Computed values

transition-state theory on r2SCAN+rVV10 predicts that bis(ethylcyclopentadienyl)ruthenium adsorbed on a full inhibitor layer of pyridine (bound by pyridine → C5H4N* + ½ H2; 4.7 per nm²), less one molecule per cell, on bare Cu(111) (1.48 nm² cell, gas at 10 Pa) (remark: not checked against measurements; with estimated vibrations) has a log10 of the equilibrium fractional coverage by the intact molecule, ignoring reactions (250 °C) of -6.5.
r2SCAN+rVV10 gives monoclinic Hf$_{0.5}$Zr$_{0.5}$O$_2$, space group P21/c, doped with magnesium (3.12% of cation sites) and containing 1.56% compensating oxygen vacancies (ε$_{xx}$ = ε$_{yy}$ = -1% referred to the polar phase's (111) plane, this phase's own lowest-energy orientation, one SQS realization, Zr$_{16}$Hf$_{15}$MgO$_{63}$) (remark: the monoclinic phase is strongly distorted) an effective coordination number of Mg of 5.4, a mean bond length of Mg of 2.101 Å, an effective coordination number of Hf of 6.3, a mean bond length of Hf of 2.113 Å, an effective coordination number of Zr of 6.3 and a mean bond length of Zr of 2.126 Å.